DFT results

Formula & Space group & Case & Theory & ²⁷Al nuclear quadrupole coupling constant (NQCC) [MHz] & Voronoi atomic spin population ρ [electrons] \\
\hline
wurtzite AlN & P63mc & Sc on Al's site next to a vacancy of Al, charge -1, spin 1, about Cs symmetry, nucleus: Al with 4 N at 1.87 to 1.89 Å, 1.89 Å from the atom with the most spin, mean of 2 alike & PBEsol on HSE06 geometries & 3.16 & 0.005 \\
theta-Al2O3 & - & vacancy–vacancy complex (V_O–V_O), charge -1, spin 1/2, on the O site with 3 Al at a mean 1.83 Å and the O site with 3 Al at a mean 1.79 Å, about C1 symmetry, nucleus: Al with 4 O at 1.89 to 2.07 Å, with the most spin & PBEsol on HSE06 geometries & -8.11 & 0.194 \\